compound	case	functional	remark	distance from the attacked P to the double bond's O [Å]	interatomic distance from the attacked P center to the O of the reacting molecule [Å]	distance between the O of the molecule and the transferred H [Å]	distance from the double bond's O to the transferred H [Å]
PSG with a cation fraction P/(P + Si) of 1/9 (model Si₃₂P₄O₇₄)	reaction P=O + H2O → P(OH)-OH of one molecule with one P=O bond, at one 1.45 Å bond picked for a low transition state and for a low product, with the attacked P bonded to 4 O, and the double bond's O to 1 P, with the molecule beside it, before it reacts	r2SCAN+rVV10	the glass is a bond-switching model	1.45	2.74	0.97	2.19